When a (001) slab of tetragonal MoMgSr2O6 (MgMoO4-terminated, with Sr2O2 beneath and, on the other side, Sr2O2-terminated, with MgMoO4 beneath) is calculated with DFT (r2SCAN), the mean specific surface energy is 1.24 J/m^2, the energy of occupied surface states above the valence band maximum is 0.77 eV and the azimuthally averaged mean surface stress (tensile > 0) is 1.8 N/m.